{"formula": "Al + Ca system (two neutral atoms in free space)", "case": "lowest electronic state found, the interaction energy over the bare nuclei's repulsion", "xc": "scalar-relativistic r2SCAN", "remark": "not checked against measurements", "screening function (1 Å apart)": 0.0210, "screening function (1.1 Å apart)": 0.0156, "screening function (1.2 Å apart)": 0.0114, "screening function (1.3 Å apart)": 0.00837, "screening function (1.4 Å apart)": 0.00622, "screening function (1.5 Å apart)": 0.00470}
{"formula": "Ni + Hf system (two neutral atoms in free space)", "case": "lowest electronic state found, the interaction energy over the bare nuclei's repulsion", "xc": "scalar-relativistic r2SCAN", "remark": "not checked against measurements", "screening function (0.3 Å apart)": 0.113, "screening function (0.35 Å apart)": 0.0871, "screening function (0.4 Å apart)": 0.0670, "screening function (0.45 Å apart)": 0.0523, "screening function (0.5 Å apart)": 0.0415, "screening function (0.6 Å apart)": 0.0266}
{"formula": "In + Te system (two neutral atoms in free space)", "case": "lowest electronic state found, the interaction energy over the bare nuclei's repulsion", "xc": "scalar-relativistic r2SCAN", "remark": "not checked against measurements", "screening function (1.4 Å apart)": 0.00193, "screening function (1.5 Å apart)": 0.00135, "screening function (1.6 Å apart)": 0.000922, "screening function (1.8 Å apart)": 0.000377, "screening function (2 Å apart)": 7.53e-05, "screening function (2.2 Å apart)": -8.57e-05}
{"formula": "an isolated pair of neutral Cd and Tl atoms", "case": "lowest electronic state found, the interaction energy over the bare nuclei's repulsion", "xc": "scalar-relativistic r2SCAN", "remark": "not checked against measurements; lacks spin-orbit coupling, which matters here", "screening function (1.2 Å apart)": 0.00306, "screening function (1.3 Å apart)": 0.00217, "screening function (1.4 Å apart)": 0.00153, "screening function (1.5 Å apart)": 0.00108, "screening function (1.6 Å apart)": 0.000761, "screening function (1.8 Å apart)": 0.000366}
{"formula": "S + Lu system (two neutral atoms in free space)", "case": "lowest electronic state found, the interaction energy over the bare nuclei's repulsion", "xc": "scalar-relativistic r2SCAN", "remark": "not checked against measurements", "screening function (1.2 Å apart)": 0.00359, "screening function (1.3 Å apart)": 0.00249, "screening function (1.4 Å apart)": 0.00166, "screening function (1.5 Å apart)": 0.00102, "screening function (1.6 Å apart)": 0.000505, "screening function (1.8 Å apart)": -0.000190}
{"formula": "an isolated pair of neutral Na and Cs atoms", "case": "lowest electronic state found, the interaction energy over the bare nuclei's repulsion", "xc": "scalar-relativistic r2SCAN", "remark": "not checked against measurements", "screening function (0.6 Å apart)": 0.0471, "screening function (0.7 Å apart)": 0.0341, "screening function (0.8 Å apart)": 0.0242, "screening function (0.9 Å apart)": 0.0172, "screening function (1 Å apart)": 0.0126, "screening function (1.1 Å apart)": 0.00945}
{"formula": "B + Hg system (two neutral atoms in free space)", "case": "lowest electronic state found, the interaction energy over the bare nuclei's repulsion", "xc": "scalar-relativistic r2SCAN", "remark": "not checked against measurements", "screening function (1.8 Å apart)": 0.000154, "screening function (2 Å apart)": -0.000107, "screening function (2.2 Å apart)": -0.000201}
{"formula": "Li + Cd system (two neutral atoms in free space)", "case": "lowest electronic state found, the interaction energy over the bare nuclei's repulsion", "xc": "scalar-relativistic r2SCAN", "remark": "not checked against measurements", "screening function (2.4 Å apart)": -5.71e-06, "screening function (2.6 Å apart)": -0.000231}